Computed values

At the ωB97M(2) with measured sublimation enthalpies level, Mo(s) formation from Mo(PF3)6(g) and 18 H2O(g) with 9 O2(g), 6 PH3(g) and 18 HF(g) as by-products (remark: the same calculation in ωB97M-V missed its lab check) shows an enthalpy change of the reaction at 298 K of 55.78 eV. At the r2SCAN+rVV10 level, the reaction HfCl4 → HfCl3* + Cl* at a full inhibitor layer of CF3COOH (bound by CF3COOH → C2OF3* + O* + ½ H2; 3.4 per nm²), less one molecule per cell, on bare W(110) (1.48 nm² cell) (remark: an unconfirmed saddle) shows a r‡(Hf–Cl) for the reacting atoms of 2.75 Å, a r‡(Hf–W) for the reacting atoms of 3.14 Å and a r‡(Cl–W) for the reacting atoms of 2.98 Å. At the rev-vdW-DF2 level, the reaction CH2CC* + O* → CHCC* + OH* on the Ru(10-15) surface (remark: a much lower path may exist) shows a C-H bond length in the transition state (breaking bond) of 1.38 Å, a forming H-O bond distance at the TS of 1.29 Å, an abs(ν_imag) at the TS, rigid slab of 1528 1/cm, a q_Bader(ads) at the TS of -1.53 e and a ZPE correction to the forward barrier of -0.18 eV. At the r2SCAN on HSE06 geometries level, interstitial Si in 4H-SiC (P63mc) (4H polytype, charge -1, spin 1/2, about C1 symmetry, nucleus: Si with 2 C at 1.79 to 1.85 Å and 3 Si at 2.04 to 2.48 Å, part of the defect and with the most spin) (remark: this charge is never the stable one; the isotropic part lacks core polarization) shows a ²⁹Si isotropic hf coupling (Axx + Ayy + Azz)/3 of -226 MHz and an axial spin-dipolar term b of the ²⁹Si A-tensor (A∥ = a_iso + 2b) of -54.7 MHz. According to optB88-vdW//r2SCAN+rVV10, the reaction Ru(tmm)(CO)3 → Ru(tmm)(CO)2* + CO (Ru(tmm)(CO)3 = tricarbonyl(trimethylenemethane)ruthenium) at a full inhibitor layer of acetic acid (bound by AcOH + OH* → C2H3O2* + H2O; 3.9 per nm²) on amorphous Ta2O5 with 4.7 OH per nm² (1.27 nm² cell) (remark: not checked against measurements; one patch of a glass that a learned potential made; the reference layer relaxed to a lower form; the separated products may be too high; the slab has a lower form) has an energy of the separated products relative to the separated reactants of 0.41 eV. According to LAK on r2SCAN geometries, an O atom (of a hydroxyl; neighbours In at 2.19 Å (which has 6 O), In at 2.21 Å (6 O), In at 2.26 Å (6 O); H at 1.021 Å; 1.02 Å from the defect) at interstitial H (charge +1; as a hydroxyl; nearest metals Ga at 2.5 Å, Ga at 2.6 Å, In at 2.6 Å, In at 2.7 Å and In at 2.7 Å) in a-InGaZnO4 (cooling rate 3 K/ps) (remark: such values missed their lab check; a learned potential made the glass) has a ¹⁷O NMR quadrupolar coupling parameter C_Q of -3.10 MHz and a quadrupole asymmetry parameter η of 0.21. At the HSE06 level, Mo_{i} in corundum (Al2O3) (ground-state configuration in each charge state) (remark: not checked against measurements) shows a formation energy relative to the unstrained crystal at -1.5% hydrostatic volume strain, defect charge 0 of 435 meV, a formation energy relative to the unstrained crystal at +1.5% hydrostatic volume strain, defect charge 0 of -428 meV, a ΔE_form (-2% biaxial strain, (001) plane, q = 0) of 816 meV, a ΔE_form (+2% biaxial strain, (001) plane, q = 0) of -885 meV, a strain-induced shift in formation energy for the lowest-energy defect orientation, uniaxial stress along [100], -1% strain, q = 0 of 142 meV and a strain-induced shift in formation energy for the lowest-energy defect orientation, uniaxial stress along [100], +1% strain, q = 0 of -165 meV. According to ωB97M-V without VV10//ωB97X-D3(BJ), gaseous CoCl2(NH2) (name: amidodichlorocobalt) (remark: not checked against measurements) has a mean electronic polarisability at zero frequency of 12.7 Å^3. At the r2SCAN level, cubic CaLi2 (Fd-3m) (geometry optimized at the r²SCAN level) shows a mean Fermi velocity vF of 7.23 ×10⁵ m/s. At the r2SCAN-D4//ωB97X-D3(BJ) level, the gas-phase dissociative electron attachment e⁻ + ZnHPh → ZnH⁻ + Ph (remark: not checked against measurements) shows a minimum energy thermochemically required for the reaction at 0 K of 2.52 eV. According to B3LYP-D4/C-PCM, the fifth intermediate in the aqueous cleavage of the Si-N bond of Si(NH2)3-NH2 (a cluster model of silicon nitride) by HF with H3O⁺ (3 further explicit waters, etchant at 1 mol/L, its parts already together, associative path; at this point: adduct) has a Si–N distance to the leaving group of 1.794 Å. According to B3LYP-D4/C-PCM, the second transition state in the aqueous cleavage of the Si-N bond of Si(OH)2-NH in the ring Si(OH)2NH(SiH2NH) (a cluster model of silicon nitride) by OH⁻ (3 further explicit waters, etchant at 1 mol/L, associative path; at this point: Si-N breaks and 2 H transfers) has a Si–N distance to the leaving group of 2.019 Å and an imag. freq. (abs. value) of 872 1/cm. At the r2SCAN+rVV10 level, a freestanding Hf0.5Zr0.5O2 membrane with (001) faces and 6 cation layers, derived from the polar oIII polymorph (Pca2_1) (polar axis c, Hf and Zr in alternate planes, 1×2 cell, with 2 × (OH⁻ added on the positive face and H⁺ added on the negative face), doped with 1 Sr for Hf and 1 O vacancy per 53 Å² cell, dopants in the outermost cation layer at the polarization's negative face) (remark: not checked against measurements; sensitive to the arrangement of H; the k-mesh can miss a band edge) shows an ionisation energy of the positively polarised face of 6.74 eV, an ionisation potential at the negatively polarised face of 6.53 eV, a depth of the conduction band minimum below the vacuum level of the positive polar face of 2.64 eV, an electron affinity E_vac − EC on the side with negative bound polarization charge of 2.43 eV and a calculated electronic band gap (counting any surface states) of 4.10 eV. According to B2GP-PLYP-D3(BJ)//ωB97X-D3(BJ), the gas-phase reaction e + WHCl3 → WCl3 + H⁺ + 2e (remark: not checked against measurements) has a minimum energy thermochemically required for the reaction at 0 K of 16.38 eV. According to optB88-vdW//r2SCAN+rVV10, the reaction Hf(NMe2)4 → Hf(NMe2)3* + NMe2* (Hf(NMe2)4 = tetrakis(dimethylamido)hafnium) at a full inhibitor layer of acetic acid (bound by AcOH → C2H3O2* + ½ H2; 6.8 per nm²), less one molecule per cell, on bare Co(0001) (1.47 nm² cell) (remark: not checked against measurements) has a final-state energy with products adsorbed, relative to reactants at infinite separation of -1.05 eV. At the LC-ωPBE-D3(BJ)/SMD//B3LYP-D4 with no outer waters level, the aqueous conversion of [Bi(NH3)2(OH)(H2O)3]²⁺ (roughly octahedral, singlet) to [Bi(NH3)2(OH)(H2O)2]²⁺ (square pyramidal, singlet) (balanced with H2O(l)) (remark: not checked against measurements) shows a standard Gibbs free energy change at 25 °C of -4.0 kJ mol⁻¹. At the r2SCAN+rVV10 level, a surface O atom (bonded to Si, and to Si of the adsorbate; 0.3 Å below the adsorbate-free surface's top heavy atom) beside the adsorbed product of the step O-SiMe3* + O3 → O-SiMe2(CH2-OOOH)* (earlier: SiMe3(NMe2) binds at O-H and loses NMe2 as HNMe2) on α-cristobalite SiO2(101) slab with single (Q3) silanols at a coverage of 4.9 nm⁻² (coverage = 0.61/nm2) (remark: the product may have lower forms) shows an oxygen–silicon bond length of 1.61 Å and an O(surface)-Si(adsorbate) bond distance of 1.65 Å. At the PBEsol + Kubo-Greenwood level, randomly placed B atoms on C sites in TaC (Fm-3m) (12.0 per 100 lattice sites, or 24% of the C sites, atoms at rest, averaged over directions) (remark: not checked against measurements) shows an electrical resistivity in the T → 0 limit of 9.1 μΩ cm and a ρ_res/c (c = defect concentration) of 0.76 μΩ cm per % of sites. According to HSE06 on r2SCAN+rVV10 geometries, Y-doped m-ZrO2 (P21/c), 6.25 cat% Y, with 1.56% compensating O vacancies (in-plane lattice fixed to the polar phase's (111) plane at +2% biaxial strain, most stable orientation of this phase, one Zr30Y2O63 special quasirandom structure) (remark: not checked against measurements) has a HOMO energy relative to the polar Pca2_1 film, anion-aligned of -0.20 eV and a conduction-band-minimum shift from the polar Pca21 film's value, anion-aligned of 0.03 eV. At the PBEsol level, Ir_{Ti} in rock-salt NTi (remark: not checked against measurements) shows a diagonal component of the isotropic elastic dipole tensor, P11 = P22 = P33 (positive for lattice expansion) of 3.8 eV. According to r2SCAN on HSE06 geometries, O on N's site next to P on Si's site in β-Si3N4 (P63/m) (charge +1, spin 1/2, on the N site with 3 Si at a mean 1.73 Å, about Cs symmetry) (remark: this charge is never the stable one) has a total net spin on nitrogen atoms of 0.45 electrons, a total net spin on oxygen atoms of 0.00 electrons, a total net spin on phosphorus atoms of 0.53 electrons and a total net spin on silicon atoms of 0.03 electrons. According to r2SCAN+rVV10//rev-vdW-DF2, *IrCl(CO)3 + *AlI3 → *Ir(CO)3 + *AlClI3 on the mixed Al/Ir-terminated IrAl(110) surface (remark: this method puts whole depositions too far uphill; a bond is so stretched that an adsorbate may be little more than its pieces) has a ΔEr (each adsorbed species calculated separately) of -0.91 eV. At the scalar-relativistic r2SCAN level, an isolated Sn⁰–Os⁰ atom pair (lowest state identified, spin-unrestricted SCF) shows a S² expectation value at an internuclear distance of 1.5 Å of 0.03, a S² expectation value at an internuclear distance of 1.6 Å of 2.03, a S² expectation value at an internuclear distance of 1.8 Å of 2.02, a S² expectation value at an internuclear distance of 2 Å of 2.06 and a S² expectation value at an internuclear distance of 2.2 Å of 2.17. According to ωB97M-V/SMD//B3LYP-D4, Si-Ge bond breaking by HF(aq) in SiGe modeled as a SiH2(GeH3)-GeH3 cluster (3 added explicit waters, c(etchant) = 1 mol/L, along the associative path) (remark: this method missed its lab check) has an electronic complexation energy (reactant complex minus separated reactants) of -23.3 kJ mol⁻¹, a TS1 electronic energy relative to infinitely separated reactants (Si-F bond forming, 2 H transfers) of 27.8 kJ mol⁻¹, a ΔE_elec of the first intermediate (adduct) vs. separated reactants of 25.6 kJ mol⁻¹, a ΔE(TS2, Si–Ge cleavage) relative to separated reactants of 45.9 kJ mol⁻¹, an electronic energy of the second intermediate (bond cleaved, new group on the central atom) relative to the separated reactants of 44.9 kJ mol⁻¹ and an electronic energy of TS3 (H transfer) relative to the separated reactants of 45.9 kJ mol⁻¹.